Calculated properties

Boltzmann equation in PET-OMat, on a structure that the potential relaxed and DFT didn't gives La3Re2O10 in C2/m, #12 (temperature: 300) a mean width of the phonons, as a share of their frequency, at 300 K by the Boltzmann equation in a learned potential of 3.76 %, a share of the lattice thermal conductivity that is tunnelling between modes at 300 K by the Boltzmann equation in a learned potential of 15.68 %, a share of the heat-carrying phonons' scattering that is by four-phonon collisions at 300 K by the Boltzmann equation in a learned potential of 9.2 % and a free path beyond which half of the heat is carried at 300 K by the Boltzmann equation in a learned potential of 14.6 nm.